DFT results

At the DFT-HSE06 level, Sr2BiPdO6 (space group P21/c) shows a computed band gap with spin-orbit coupling of 0.00 eV.
According to DFT-r2SCAN, LiCaNp2O8 (space group C2/m) has a computed band gap with spin-orbit coupling of 0.00 eV.
At the DFT-HSE06 level, Au3InSb2 (space group I4/mmm) shows a computed band gap with spin-orbit coupling of 0.00 eV.
At the DFT-r2SCAN level, Ta₅Mo₄Zn (space group #123) shows a computed band gap with spin-orbit coupling of 0.00 eV.